DFT (PBEsol) predicts that the band of the O-H stretch of OH bonded to Si (one mode per cell) at the reacting site after the step O-HfCl3* + iPrOH → O-HfCl2(OiPr)* + HCl (earlier: HfCl4 binds at O-H and loses Cl as HCl) on alpha-cristobalite SiO2 (101) surface carrying 4.9 × 10¹⁴ single silanols/cm² (1.6 nm² cell) (remark: not checked against measurements; another conformer than in r2SCAN+rVV10; the product may have lower forms) has an out-of-plane IR intensity per cell of 1.0 km/mol.